First-principles data

Calculations on the first saddle point for aqueous hydrolysis of the Si-N bond of Si(OH)3-NHSiH3, a cluster model of silicon nitride, by water (4 further explicit waters, in pure water, associative path; at this point: Si-O forms) with ωB97M-V/SMD//B3LYP-D4 yield a Si-N Wiberg bond order (bond to the leaving group) of 0.45, an intrinsic atomic orbital charge on the central Si of 1.83 e, an intrinsic atomic orbital charge on the leaving N of -0.94 e and a Si-O Wiberg bond order (forming bond) of 0.22.

Calculations on TS2 of Si-N scission by H3PO4(aq) (silicon nitride modeled as the cluster SiF3-NHSiF3) (3 further explicit waters, etchant at 1 mol/L, associative path; at this point: Si-O forms) with ωB97M-V/SMD//B3LYP-D4 yield a Si-N Wiberg bond order (bond to the leaving group) of 0.71, an intrinsic atomic orbital charge on the central Si of 1.98 e, an intrinsic atomic orbital charge on the leaving N of -1.22 e and a Si-O Wiberg bond order (forming bond) of 0.07.

With ωB97M-V/SMD//B3LYP-D4, we obtain for the first saddle point for H3O⁺ acid hydrolysis of the Si-N bond of SiF3-NHSiH3, a cluster model of silicon nitride, in water (no further explicit waters, etchant at 1 mol/L, associative path; at this point: Si-O forms) a Si-N Wiberg bond order (bond to the leaving group) of 0.63, an intrinsic atomic orbital charge on the central Si of 2.13 e, an intrinsic atomic orbital charge on the leaving N of -0.98 e and a Si-O Wiberg bond order (forming bond) of 0.07.

With ωB97M-V/SMD//B3LYP-D4, we obtain for the second transition state in the aqueous cleavage of the Si-N bond of Si(OH)3-NHSiH3 (a cluster model of silicon nitride) by H3PO4 (4 further explicit waters, etchant at 1 mol/L, associative path; at this point: Si-N breaks) a Si-N Wiberg bond order (bond to the leaving group) of 0.19, an intrinsic atomic orbital charge on the central Si of 1.90 e and an intrinsic atomic orbital charge on the leaving N of -0.99 e.

Calculations on the fourth transition state in the aqueous cleavage of the Si-N bond of SiF3-NHSi(CH3)3 (a cluster model of SiCN) by OH⁻ (3 further explicit waters, etchant at 1 mol/L, associative path; at this point: Si-N breaks) with ωB97M-V/SMD//B3LYP-D4 yield a Si-N Wiberg bond order (bond to the leaving group) of 0.14, an intrinsic atomic orbital charge on the central Si of 2.00 e and an intrinsic atomic orbital charge on the leaving N of -0.98 e.

With ωB97M-V/SMD//B3LYP-D4, we obtain for the first transition state in the aqueous cleavage of the Si-N bond of Si(NHSiH3)(OH)2-NHSiH3 (a cluster model of silicon nitride) by HO2⁻ (keeping its O-O bond) (3 further explicit waters, etchant at 1 mol/L, associative path; at this point: Si-O forms) a Si-N Wiberg bond order (bond to the leaving group) of 0.74, an intrinsic atomic orbital charge on the central Si of 1.79 e, an intrinsic atomic orbital charge on the leaving N of -1.18 e and a Si-O Wiberg bond order (forming bond) of 0.23.

Calculations on the first transition state in the aqueous cleavage of the Si-N bond of Si(CH3)2(NH2)-NHSiH3 (a cluster model of SiCN) by F⁻ with NH4⁺ (3 further explicit waters, etchant at 1 mol/L, its parts already together, associative path; at this point: Si-F forms and H transfer) with ωB97M-V/SMD//B3LYP-D4 yield a Si-N Wiberg bond order (bond to the leaving group) of 0.49, an intrinsic atomic orbital charge on the central Si of 1.58 e, an intrinsic atomic orbital charge on the leaving N of -1.07 e and a Si-F Wiberg bond order (forming bond) of 0.34.

With ωB97M-V/SMD//B3LYP-D4, we obtain for the first transition state (TS1) along the pathway by which HF breaks the Si–N bond of SiF3-NHCH3 (a cluster representing SiCN) in water (3 further explicit waters, etchant at 1 mol/L, associative path; at this point: Si-F forms and 2 H transfers) a Si-N Wiberg bond order (bond to the leaving group) of 0.82, an intrinsic atomic orbital charge on the central Si of 2.03 e, an intrinsic atomic orbital charge on the leaving N of -0.88 e and a Si-F Wiberg bond order (forming bond) of 0.16.